crystal  symmetry  system  theory  remark  result
In2ScGaN4  I4/mmm, #139  P = 8 GPa  PET-OMAD-S (machine-learned potential)  -  lowest zone-center optical phonon frequency (negative if imaginary) -67.32 1/cm
InCuSiS4  I-4, #82  ε_biax = -0.5% in the (001) plane  revM06  -  computed min. direct gap 4.551 eV
CdHg4Se2STe2  Cm  -  SG4  -  volume 30.2 Å^3/atom
Cu2LiSi  Fm-3m, #225  -  r2SCAN  -  E_form -0.21 eV per atom
AuPS2  Pm, #6  ε_biax = -1% in the (100) plane  rev-vdW-DF2  without LO-TO splitting  highest-frequency Γ mode without LO–TO splitting 567 1/cm
Zn3Sn2Te5  I-4m2, #119  -  BLYP  doubtful: the gap is so narrow that the bands may be inverted  harmonic mean of the directional hole effective masses 0.312 m0
ScZnSe2  R-3m, #166  -  r2SCAN  -  in-plane ρλ product 26.85 10⁻¹⁶ Ω m²; (ρλ)_c 15.81 10⁻¹⁶ Ω m²
NbRu2Mo5  I4/mmm  -  PBEsol  -  lowest zone-center optical phonon frequency (negative if imaginary) -103.2 1/cm
CoTaGe  P4/nmm, #129  uniaxial [001] strain of -0.75%  SevenNet-l3i5 (machine-learned potential)  -  lowest zone-center optical phonon frequency (negative if imaginary) 75.13 1/cm
Co2NiGe2  R3m  -  optPBE-vdW  -  E_form -0.05 eV per atom
LaPd4Pt  Cmmm  -  LDA  -  density of states N(E) averaged over approximately E_F ± 0.2 eV 0.750 states/eV per atom
B5N2As3  R3m  at 3 GPa  r2SCAN  -  volume 10.4 Å^3/atom
MgNi2Al  Fm-3m  -  WC  -  volume 12.5 Å^3/atom
AgAlO2  P63/mmc  +1% uniaxial strain along [0001]  MS-PBEl  -  total energy per atom referenced to zero strain 1.379 meV/atom; σ_uniaxial (tensile > 0) 4.214 GPa
PbSb2O6-type CaSb2O6  P-31m, #162  ε_biax = -1.5% in the (0001) plane  rev-vdW-DF2  -  harmonic mean of the directional hole effective masses 3.328 m0; total energy per atom referenced to zero strain 6.034 meV/atom; average in-plane normal stress (+ tensile, − compressive) -4.631 GPa
Al3GaAsSb3  P3m1, #156  uniaxial [0001] strain of +2.4%  PET-OMAD-S (machine-learned potential)  -  total energy per atom referenced to zero strain 4.992 meV/atom; σ_uniaxial (tensile > 0) 2.405 GPa
Al5NiCo  Cm, #8  -  HISS+SOC  -  density of states N(E) averaged over approximately E_F ± 0.2 eV 0.289 states/eV per atom
NiYB2  Amm2, #38  -  HISS  -  density of states N(E) averaged over approximately E_F ± 0.2 eV 0.312 states/eV per atom; average electron speed at the Fermi level 4.387 10⁵ m/s
RuMo2Nb3  P4/mmm, #123  -  PBEsol  -  stiffness matrix element C33 412.7 GPa; stiffness matrix element C44 57.45 GPa; direction-averaged Drude plasma frequency 5.851 eV; in-plane Drude plasma frequency 6.224 eV; intraband plasma frequency ω_p (E ∥ c) 5.023 eV; ⟨ρλ⟩ (orientational average) 8.082 10⁻¹⁶ Ω m²
MnNaCsTe2  I-4m2, #119  -  HSE06  -  Γ-point frequency of the computational cell's topmost phonon branch 236.1 1/cm; maximum local spin moment 4.737 μB
GaAlIn2B2N6  P1, #1  P = 3 GPa  r2SCAN  -  d_max from Al to its first coordination shell 1.947 angstrom; volume change -1.835 %
Sn2GeSi2  R-3m  -1.6% biaxial strain in the (0001) plane  r2SCAN  -  a-axis lattice constant 4.115 angstrom; c 52.32 angstrom; density ρ 4.755 g cm⁻³; average nearest-neighbor distance 2.485 angstrom; shortest Sn nearest-neighbour distance 2.576 angstrom; d_max from Sn to its first coordination shell 2.826 angstrom
TiSiO4  P63mc, #186  -  r2SCAN  -  computed min. direct gap 4.580 eV
HgZnSeTe  R3m  -  r2SCAN  without LO-TO splitting  highest-frequency Γ mode without LO–TO splitting 174 1/cm
PbSnSi2O8  Cmmm, #65  -  PBEsol  -  electron effective mass m* 0.21 m0
ScAsO4  Cmmm, #65  -  LAK  -  electron effective mass m* 0.37 m0
InZrSc2  Pmmm, #47  -  PBEsol  -  a-axis lattice constant 3.191 angstrom; lattice constant b 4.342 angstrom; c 6.389 angstrom; density ρ 5.551 g cm⁻³; average nearest-neighbor distance 3.126 angstrom
Cs5H4F  R-3m, #166  -  PBEsol  doubtful  electron effective mass m* 0.55 m0
AlAg3  Cmmm, #65  keeping the Zn3Al lattice  LDA (VWN)  -  density of states N(E) averaged over approximately E_F ± 0.2 eV 0.273 states/eV per atom
I3BrCl4  Pm, #6  -  HSE06+D3(BJ)  doubtful  electron effective mass m* 1.59 m0
AuCoSr2O  P4/mmm, #123  -  PBEsol  -  lowest zone-center optical phonon frequency (negative if imaginary) 46.39 1/cm
AsP3Te6  Cm, #8  -  HSE06+D3(BJ)  -  computed E_g 0.37 eV